Calculations on ordered Mg₀.₅Zn₀.₅O in P3m1, trigonal with PBEsol+U+D4 yield a relative energy vs. P3̄m1 ordering of -1.416 meV/atom.
With PW91, we obtain for Mo₂WN₃ in P6̄m2, hexagonal (remark: doubtful: it includes the strain energy of another functional's geometry) a relative energy vs. P3̄m1 ordering of 2.328 meV/atom.
With SevenNet-0 (machine-learned potential), we obtain for MgCaCl₄ in C2/m, monoclinic (C2/m-ordered, unlike-pair fraction 67%) (remark: doubtful: it includes the strain energy of another functional's geometry) a relative energy vs. P3̄m1 ordering of -16.41 meV/atom.
With PET-OMat-S (machine-learned potential), we obtain for TaZrC₂ in P3m1, trigonal a relative energy vs. P3̄m1 ordering of -25.94 meV/atom.
With rev-vdW-DF2, we obtain for ordered Sn₀.₇₅Ge₀.₂₅Se₂ in C2/m, monoclinic a relative energy vs. P3̄m1 ordering of -0.062 meV/atom.
Calculations on GaAlCu₂O₄ in P312, trigonal with PBE+D4 (remark: doubtful: it includes the strain energy of another functional's geometry) yield a relative energy vs. P3̄m1 ordering of -4.363 meV/atom.
Calculations on InYN₂ in R3̄m, rhombohedral with PET-MAD-S 1.6+D3(BJ) (machine-learned potential) yield a relative energy vs. P3̄m1 ordering of -28.39 meV/atom.
Calculations on AlGaIn₂O₄ in P312, trigonal with optB88-vdW (remark: doubtful: it includes the strain energy of another functional's geometry) yield a relative energy vs. P3̄m1 ordering of -4.055 meV/atom.
With r²SCAN, we obtain for ordered W₀.₂₅Mo₀.₇₅N in P6̄m2, hexagonal (remark: doubtful: it includes the strain energy of another functional's geometry) a relative energy vs. P3̄m1 ordering of -0.024 meV/atom.
With RPBE, we obtain for ordered Sc₀.₅Ga₀.₅N in R3̄m, rhombohedral (remark: doubtful: it includes the strain energy of another functional's geometry) a relative energy vs. P3̄m1 ordering of 9.045 meV/atom.
With GGA-PBE, we obtain for AlWTiC in P6̄m2, hexagonal (P6̄m2-ordered, unlike-pair fraction 0%) (remark: doubtful: it includes the strain energy of another functional's geometry) a relative energy vs. P3̄m1 ordering of 17.57 meV/atom.
With optB86b-vdW+U, we obtain for Mg2ZnO3 in P-6m2 (remark: doubtful: it includes the strain energy of another functional's geometry) a relative energy vs. P3̄m1 ordering of -4.545 meV/atom.
With LDA, we obtain for HfNb3S8 in P2/m (remark: doubtful: it includes the strain energy of another functional's geometry) a relative energy vs. P3̄m1 ordering of 1.038 meV/atom.
Calculations on AlNbHfC in P6₃mc, hexagonal with SevenNet-l3i5 (machine-learned potential) yield a relative energy vs. P3̄m1 ordering of -21.51 meV/atom.
With GGA-PBE, we obtain for ordered Hf₀.₅Zr₀.₅N in R3̄m, rhombohedral (remark: doubtful: it includes the strain energy of another functional's geometry) a relative energy vs. P3̄m1 ordering of -7.062 meV/atom.